compound & symmetry & case & functional & remark & result \\
\hline
an O vacancy with added H near the interface of amorphous Al2O3 on amorphous In3GaZn2O8 & - & 1.3 Å into the amorphous In3GaZn2O8 from interface 1 & HSE06 & one site in one model; shallow levels aren't counted; the passivant doesn't stay bonded at the defect; includes a wider rearrangement of the stack & equilibrium charge state over the entire bandgap of amorphous In3GaZn2O8 3 e \\
clean (0001) surface of ruthenium & - & C atom (bonded to 3 H and C; one of 4 alike) of intact adsorbed SiH3(NiPr2), areal coverage of 0.99 per square nanometer & r2SCAN+rVV10 & at best metastable, as a reacted form is lower & shortest C–H bond 1.09 angstrom; C-H bond length (max) 1.10 angstrom; interatomic distance between bonded C atoms 1.52 angstrom; height relative to the topmost heavy atom of the surface before adsorption 3.2 angstrom \\
the reaction NbI5(g) + 13/2 SiH2I2(g) → NbSi2(s) + 9/2 SiI4(g) + 13/2 H2(g) & - & - & rev-vdW-DF2 & this method missed its lab check, putting depositions too far uphill & reaction energy without zero-point or thermal corrections -2.06 eV; reaction free energy ΔG(T = 200 °C, pi = 1 bar for each gas) -3.36 eV; reaction free energy ΔG(T = 300 °C, pi = 1 bar for each gas) -3.58 eV; reaction free energy ΔG(T = 400 °C, pi = 1 bar for each gas) -3.82 eV \\
cubic boron nitride & F-43m, no. 216 & Hf(B) center, defect charge +1, concentration 1e20 cm⁻³, carrier-phonon scattering not included & PBEsol (partly with r2SCAN force constants) + T-matrix and Boltzmann transport & the same calculation in r2SCAN missed its lab check on dopants that give free carriers; the defect's scattering is probably a little low; from a small supercell, whose images affect the defect strongly & κL (300 K, defect IFC perturbation only) 324 W/(m·K) \\